First-principles data

Within r2SCAN+rVV10, C₉H₁₅GdO₁₂ [Cc] is found to have a site moments (Gd) of 6.89 μB.
Within r2SCAN+rVV10, PuU₂Na₂Se₆ [C2/m] is found to have a site moments (U) of 2.35 μB and a site moments (Pu) of 4.83 μB.
Within r²SCAN, IrRuZrHf [F-43m] is found to have a site moments (Hf) of -0.05 μB, a site moments (Zr) of -0.04 μB, a site moments (Ru) of 0.56 μB and a site moments (Ir) of 0.31 μB.
Ti3Co2Ir [P4/mmm] was studied in r²SCAN, where its site moments (Co) equals 1.52 μB and its site moments (Ir) equals 0.06 μB.
MnCrYbP₂ [I-4m2] was studied in r²SCAN, where its site moments (Yb) equals 0.16 μB, its site moments (Cr) equals -2.61 μB, its site moments (Mn) equals 3.35 μB and its site moments (P) equals 0.06 μB.
Cr₂AlNa₃S₆ [C2/m] was studied in r²SCAN, where its site moments (Al) equals 0.04 μB and its site moments (Cr) equals 2.80 μB.
VNi9In2 [P4/mmm] was studied in r²SCAN, where its site moments (V) equals -0.11 μB.
Within r²SCAN, NpLiSe₂ [R-3m] is found to have a site moments (Np) of 3.74 μB and a site moments (Se) of -0.04 μB.
Within r²SCAN, Na16Ba6N [Im-3m] is found to have a site moments (Ba) of 0.06 μB.
Within r2SCAN+U+rVV10, Na₂Cu(CO₃)₂·3H₂O [P2₁/c] is found to have a site moments (Cu) of 0.69 μB.
alpha-ruthenium(III) iodide [R-3] was studied in r2SCAN+rVV10, where its site moments (Ru) equals 0.62 μB and its site moments (I) equals 0.07 μB.
Within r²SCAN, ZnPtTi [P-62m] is found to have a site moments (Ti) of 0.41 μB.